FrAlO₂ (Fd-3m) by DFT-PBEsol -> G_Hill 48.67 GPa, Young's modulus (Voigt–Reuss–Hill average) 125.3 GPa, Hill-averaged Poisson ratio 0.288, aggregate compressional wave velocity VP 4.881 km/s, S-wave velocity of the polycrystalline material 2.665 km/s
ordered SiTe₁.₅S₀.₅ (Cm) by PET-OMat-S+D3(BJ) (machine-learned potential) -> G_Hill 6.90 GPa, Young's modulus (Voigt–Reuss–Hill average) 17.82 GPa, highest zone-center phonon frequency of the computed cell 501.2 1/cm, Hill-averaged Poisson ratio 0.291
TiPtSi (P-62m) by DFT-r2SCAN -> G_Hill 100.3 GPa, Young's modulus (Voigt–Reuss–Hill average) 258.4 GPa, energy difference ΔE with respect to the Pnma phase 44.95 meV atom⁻¹, Hill-averaged Poisson ratio 0.288, aggregate compressional wave velocity VP 5.769 km/s, S-wave velocity of the polycrystalline material 3.150 km/s
ScPdAuSn (F-43m) by PET-MAD-S 1.6 (machine-learned potential) -> G_Hill 16.20 GPa, Young's modulus (Voigt–Reuss–Hill average) 46.12 GPa, elastic modulus C11 102.9 GPa, elastic modulus C12 99.08 GPa, elastic modulus C44 45.17 GPa, Hill-averaged Poisson ratio 0.423
In₄AuSb₅ (I-4) by PET-MAD-S 1.6 (machine-learned potential) -> G_Hill 12.91 GPa, Young's modulus (Voigt–Reuss–Hill average) 35.53 GPa, elastic modulus C11 60.91 GPa, elastic modulus C12 39.63 GPa, elastic modulus C13 42.67 GPa, elastic modulus C33 56.97 GPa
Fe2PbO4 (Fd-3m) by SevenNet-0 (machine-learned potential) (remark: not the ground state) -> G_Hill 18.88 GPa, Young's modulus (Voigt–Reuss–Hill average) 53.34 GPa, elastic modulus C11 134.9 GPa, elastic modulus C12 85.15 GPa, elastic modulus C44 15.69 GPa, Hill-averaged Poisson ratio 0.413
TlCdFBr₂ (P2₁/m) by rVV10 -> G_Hill 7.95 GPa, Young's modulus (Voigt–Reuss–Hill average) 21.11 GPa, Hill-averaged Poisson ratio 0.328
Pb₃SnS₂Se₂ (R-3m) by DFT-PBEsol -> G_Hill 30.79 GPa, Young's modulus (Voigt–Reuss–Hill average) 78.18 GPa, elastic modulus C11 95.65 GPa, elastic modulus C12 29.28 GPa, elastic modulus C13 44.77 GPa, elastic modulus C33 80.14 GPa
Sr₂Ge₄Sb₃As (Cm) by PET-OMAD-S (machine-learned potential) -> G_Hill 27.74 GPa, Young's modulus (Voigt–Reuss–Hill average) 69.08 GPa, Hill-averaged Poisson ratio 0.245, aggregate compressional wave velocity VP 3.799 km/s, S-wave velocity of the polycrystalline material 2.207 km/s, Debye temperature derived from elastic moduli 244.8 K
GaGeAs (R-3m) by MACE-MPA-0 (machine-learned potential) -> G_Hill 27.54 GPa, Young's modulus (Voigt–Reuss–Hill average) 71.78 GPa, elastic modulus C11 98.10 GPa, elastic modulus C12 41.14 GPa, elastic modulus C13 35.02 GPa, elastic modulus C33 131.6 GPa
Be₂SnPbP₄ (I-4) by PET-OMAD-S (machine-learned potential) -> G_Hill 40.82 GPa, Young's modulus (Voigt–Reuss–Hill average) 102.9 GPa, elastic modulus C11 109.0 GPa, elastic modulus C12 53.76 GPa, elastic modulus C13 52.64 GPa, elastic modulus C33 108.3 GPa
Mo₃Ag (Pm-3n) by MACE-MPA-0 (machine-learned potential) -> G_Hill 63.97 GPa, Young's modulus (Voigt–Reuss–Hill average) 177.9 GPa, elastic modulus C11 412.8 GPa, elastic modulus C12 199.0 GPa, elastic modulus C44 44.78 GPa, Hill-averaged Poisson ratio 0.390
Zr₄AgAu₃Zn₄ (Imm2) by SevenNet-0 (machine-learned potential) -> G_Hill 22.09 GPa, Young's modulus (Voigt–Reuss–Hill average) 62.29 GPa, highest zone-center phonon frequency of the computed cell 192.5 1/cm, alloy formation enthalpy from the P-6m2 parent compounds ZrAgZn and ZrAuZn -13.44 meV atom⁻¹, Hill-averaged Poisson ratio 0.410, aggregate compressional wave velocity VP 3.809 km/s
Sb₂SSe₂ (C2/m) by rVV10 -> G_Hill 16.32 GPa, Young's modulus (Voigt–Reuss–Hill average) 40.98 GPa, highest zone-center phonon frequency of the computed cell 238.8 1/cm, Hill-averaged Poisson ratio 0.255
ordered SiTe₀.₅S₁.₅ (C2) by PET-OMAD-S (machine-learned potential) -> G_Hill 15.31 GPa, Young's modulus (Voigt–Reuss–Hill average) 37.74 GPa, highest zone-center phonon frequency of the computed cell 514.5 1/cm, Hill-averaged Poisson ratio 0.233, aggregate compressional wave velocity VP 3.756 km/s, S-wave velocity of the polycrystalline material 2.217 km/s
LiAuP2 (Cm) by DFT-PBEsol -> G_Hill 20.49 GPa, Young's modulus (Voigt–Reuss–Hill average) 51.70 GPa, Hill-averaged Poisson ratio 0.262, aggregate compressional wave velocity VP 3.226 km/s, S-wave velocity of the polycrystalline material 1.833 km/s, Debye temperature derived from elastic moduli 231.1 K